DFT results

Formula  Symmetry  Case  Theory  Ionization energy [eV]
LiSeAsS(010) surface  Cm  thickness t = 13.2 Å  LDA  5.40